Simulation summary

Formula & Symmetry & Functional & Theoretical band gap [eV] \\
\hline
triclinic ordered Ba1.5Sr0.5WO3F4 & P1 & r2SCAN0 & 6.30 \\